formula  system  functional  remark  result
hydrogen-terminated Si(111) surface  reaction Ge2H6(g) + H* → GeH3* + GeH4(g) (exchange with a surface group; the molecule's Ge atom gives one of its own H atoms to the leaving group, and takes the surface's) at a surface Si atom, 1.15 nm² simulation cell  HSE06-D3(BJ)//r2SCAN+rVV10  not checked against measurements; the saddle covers only part of the step  activation energy from the adsorbed state 1.55 eV; apparent barrier referenced to separated reactants 1.19 eV; barrier for the back reaction of the adsorbed products 1.73 eV; max(E$_{j}$ − E$_{i}$) over all states i and later states j of the reaction path, including the desorbed state 1.55 eV
α-cristobalite SiO$_{2}$(101) terminated by 4.9 non-geminal single silanol groups per nm²  reaction O-Hf(NEt2)3* → O-Hf(NEt2)(NEtCHMe)* + HNEt2 (hydrogen transfer between ligands; following O-H* + Hf(NEt2)4 → O-Hf(NEt2)3* + HNEt2; the grafted Hf is bonded to one O and one OH of the surface), 1.63 nm² simulation cell  HSE06-D3(BJ)//r2SCAN+rVV10  not checked against measurements  activation energy 1.51 eV
a-Al$_{2}$O$_{3}$ (7.2 OH/nm²)  reaction HfI4 → HfI3* + I*, 1.11 nm² periodic slab model  ωB97M-V//r2SCAN+rVV10  r2SCAN+rVV10 missed its lab check on barriers; includes a surface proton's move; one patch of a glass that a learned potential made; other bonds change too; the slab has a lower form  activation barrier from the adsorbed state 0.26 eV
amorphous Si3N4 with 4.3 NH2 and 4.3 NH per nm², carrying the product of N-H* + MoO2Br2 → N-MoO2Br* + HBr  reaction MoO2Br* + H2 → MoHOBr(OH)*, 1.16 nm² cell  rev-vdW-DF2//r2SCAN+rVV10  not checked against measurements; a lower path may exist; its edge-sharing tetrahedra may be unusually reactive; one patch of a glass that a learned potential made; the precursor's own reaction is doubtful; the slab has a lower form  activation barrier from the adsorbed state 1.95 eV; transition-state energy referenced to the reactants at infinite separation 1.84 eV